| compound | symmetry | system | method | result |
|---|---|---|---|---|
| CoIn2 | No. 140 | - | MACE-MPA-0 (machine-learned potential) | Voigt–Reuss–Hill shear modulus 43.08 GPa; Hill-averaged Young's modulus 107.7 GPa; C11 139.7 GPa; C12 64.98 GPa; C13 36.42 GPa; C33 106.7 GPa |
| Ca6GeO2Sn | No. 123 | 1 + 1 superlattice | SevenNet-l3i5+D3(BJ) (machine-learned potential) | Voigt–Reuss–Hill shear modulus 38.26 GPa; Hill-averaged Young's modulus 97.10 GPa; ν (Hill average) 0.269; polycrystalline longitudinal sound velocity 5.782 km s⁻¹; aggregate shear-wave velocity VS 3.250 km s⁻¹; Debye temperature ΘD from the average sound velocity 388.6 K |